With PBE+D3, we obtain for the Ga₂AlP₃(100) surface (space group I-4m2) (5.8 Å film) a computed minimum vertical band gap of 0.645 eV.

With PET-OMAD-S (machine-learned potential), we obtain for AlIn₃ (space group I4/mmm) (remark: doubtful: it relaxed to a cell whose proportions differ from the given one's by over 8%) a maximum zone-centre vibrational frequency of the computational cell of 153.6 cm^-1 and a ΔE_mix vs. I4/mmm In and I4/mmm Al of 110.8 meV/atom.

With DFT (PBE), we obtain for the CuPt-ordered InGaSb₂(11-20) surface (4.5 Å film) an EA of 3.76 eV.

With DFT (r2SCAN), we obtain for a nanosheet of BiSbTe₃ a VBM depth below vacuum of 5.39 eV.

Calculations on Bi substituting for Se (site 5 of 5) in Hg3Zn3Se5Te (space group P3m1) (20% Bi) with DFT (r2SCAN) yield a computed energy gap between occupied and unoccupied states of 0.000 eV.

Calculations on the (11-20) surface of Pb2SSe (space group R-3m) (8.6 Å film) with DFT (PBE) yield a VBM depth below vacuum of 4.69 eV.

With DFT (PBEsol), we obtain for the (110) surface of CaSO4 (space group F-43m) (6.0 Å film) a VBM depth below vacuum of 7.45 eV.

With DFT (r2SCAN), we obtain for a substitutional P impurity at the Se site in a sheet of TaSe₂ (1 in 24) a workfunction of 5.56 eV.

Calculations on the Zn₂SSe(11-20) surface (space group R3m) (5.8 Å film) with PBE+D3(BJ) yield a computed energy band gap of 2.20 eV.

Calculations on CGeSi₄ (space group Imm2) with PET-OMAD-S (machine-learned potential) yield a ΔE_f of 0.22 eV per atom.

Calculations on neutral interstitial F in In₂AlP₃ (space group P3m1) (24-atom cell, from the pure elements) with PBEsol+D3(BJ) (remark: doubtful: it includes the strain energy of another functional's geometry) yield a formation energy of -2.62 eV.

Calculations on neutral Mo on the Nb site in NbMoN₂ (space group P-6m2) (36-atom cell) with DFT (PBEsol) yield a mean outward relaxation of the nearest neighbours around the defect of -0.007 Å and a largest atomic shift in the host crystal of 0.014 Å.